Crystal; Space group; Case; Method; Remark; Result
La2ScNiPt2C4; P4/mmm; -; r2SCAN; the magnetic order is undecided; magnetic moment per atom 0.06 Bohr magnetons per atom
Co2IrSn; P-3, no. 147; -; r2SCAN; -; formation enthalpy 0.08 eV/atom
Ta4MnFe; P4/nmm, no. 129; -; r2SCAN; -; r²SCAN-calculated μ_0M_s 0.00 T
HfMo2O5; Pm-3n, no. 223; -; r2SCAN; the magnetic order is undecided; "maximum atomic magnetic moment μ_max 0.31 μ_B; net magnetization 0.14 T; absolute DOS spin polarization at EF 60 %; energy by which FM order is favored over the best competing order 0.0 meV per magnetic atom"
ZnWN2; P3m1; (11-20) surface; r2SCAN; -; surface energy 2.40 J/m²
Cd6TeSe5; P3m1, no. 156; -; HSE06; -; "theoretical minimum vertical gap between the valence and conduction bands 0.85 eV; theoretical band gap in the presence of spin-orbit coupling 0.55 eV"
CoGeS3; C222_1, no. 20; -; r2SCAN; -; magnetic moment per atom 0.00 Bohr magnetons per atom
NiTi3N4; P2_1/m, no. 11; -; r2SCAN; the magnetic order is undecided; "maximum atomic magnetic moment μ_max 0.77 μ_B; net magnetization 0.00 T; absolute DOS spin polarization at EF 0.00 %; energy by which FM order is favored over the best competing order -2 meV per magnetic atom"